Simulation summary

## clean (110)-oriented RuAl surface, surface Ru atom (bonded to 6 Al and 4 Ru, and to C and Si of the adsorbate; 0.2 Å above the adsorbate-free surface's top heavy atom) beside reacted SiHMe3 (split into C2H6Si (on Ru), H (on Ru) and CH3 (on Ru)), 1.00 nm⁻² coverage
RPBE ΔSCF on r2SCAN+rVV10 geometries results
remark: its lab check passed, but had no case like this; other products may be lower
core-level Ru 3d5/2 binding-energy shift (relative to the substrate's own line): 0.39 eV

## gas-phase protolysis Ir(MeCp)(cod) + HCl → Ir(cod)Cl + MeCpH, MeCpH: 1-methylcyclopentadiene, cod: 1,5-cyclooctadiene
r2SCAN-D4//ωB97X-D3(BJ) results
remark: the same calculation in ωB97M-V missed its lab check on transition metals' reaction enthalpies
reaction enthalpy at 298 K: 89.1 kJ/mol

## the aqueous cleavage of the Si-Cl bond of SiH3-Cl by HF, 3 further explicit waters, etchant at 1 mol/L, associative path
ωB97M-V/SMD//B3LYP-D4 results
remark: this method missed its lab check
Gibbs energy of the reactant complex relative to the separated reactants (25 °C): 23.9 kJ/mol
Gibbs energy of the first transition state relative to the separated reactants (Si-F forms and 2 H transfers, 25 °C): 27.5 kJ/mol
Gibbs energy of the intermediate relative to the separated reactants (adduct, 25 °C): 11.3 kJ/mol
Gibbs energy of the product complex relative to the separated reactants (25 °C): -9.3 kJ/mol

## adsorbed PF on Ni/Si-terminated NiSi(111)
rev-vdW-DF2 results
net Bader charge on the adsorbate: -0.85 e
work function change on adsorption (one adsorbate per 1.16 nm²): 0.16 eV
highest harmonic wavenumber of the adsorbate: 698 cm-1

## amorphous SiO2 on amorphous InGaZnO4, O atom (bonded to 1 Si at 1.67 Å and 2 In at 2.09 to 2.19 Å; 2.9 Å from the defect's centre; 1.2 Å into the amorphous InGaZnO4 from the interface) at an O vacancy with added F (charge +1; 1.3 Å into the amorphous InGaZnO4 from the interface) in a stack
PBEsol ΔSCF on HSE06 geometries results
remark: atoms' shifts narrowly missed their lab check; one small model of the interface; includes a wider rearrangement of the stack
core-level O 1s binding-energy shift (relative to the mean line inside the amorphous InGaZnO4 without the defect): 0.63 eV
initial-state part of the O 1s shift (relative to the mean line inside the amorphous InGaZnO4 without the defect): 0.03 eV
final-state (screening) part of the O 1s shift (relative to the mean line inside the amorphous InGaZnO4 without the defect): 0.60 eV

## amorphous SiO_x network with stoichiometry x = 1.75 (represented by Si₄₀O₇₀), reaction Si-O + H2O → Si-OH + H-O of one molecule with one Si-O bond, product structure from scission of a representative 1.63 Å bond in a 139° Si–O–Si bridge, target Si originally bound to 4 O, departing O to 2 Si
r2SCAN+rVV10 results
remark: the glass is a bond-switching model; other bonds change too
distance from the attacked Si to the leaving O: 2.67 Å
distance from the attacked Si to the molecule's O: 1.67 Å
distance from the molecule's O to the transferred H: 3.21 Å
distance from the leaving O to the transferred H: 0.97 Å

## carbon-doped oxide (SiCOH) with one CH3 per Si (amorphous Si₂₂C₂₂O₃₃H₆₆ model), reaction Si-CH3 + H2 → Si-H + CH4 of one molecule with one Si-CH3 bond, single typical site: bond length 1.84 Å, Si under attack with 3 O and 1 C neighbors, departing C with 3 H and 1 Si neighbors and angles to the bond of 111°, 111° and 111°
r2SCAN on r2SCAN+rVV10 geometries results
remark: the same calculation in r2SCAN+rVV10 missed its lab check on reaction energies; the glass is a bond-switching model
reaction energy (from the free gas and the empty glass, with the by-product removed to the gas, negative if favourable): -0.20 eV

## HfZrO₄ (space group Pc, monoclinic), hydrogen interstitial defect (Hᵢ), orthorhombic (polar), alternately stacked (001) planes of Hf and Zr, defect charge -1, C1 point symmetry
HSE06 at r2SCAN's lattice results
bond length H-Zr (at the defect, 96-site cell, one k-point): 1.949 Å